C15 LuRh2 (Fd-3m): calculated and measured properties

Superconducting temperature
- calculated, r2SCAN: 0 K
- calculated, anisotropic Eliashberg theory in r2SCAN: 0 K
- calculated, isotropic Eliashberg theory in r2SCAN: 0 K
- experiment: 1.27 K (C15)